Simulation summary

Ag2CuIn3 in No. 156 / RPA@r2SCAN / heat of formation 0.1 eV/atom
ordered Sr3Mo0.5W1.5O9 in No. 146 / DFT (r2SCAN) / heat of formation -2.9 eV/atom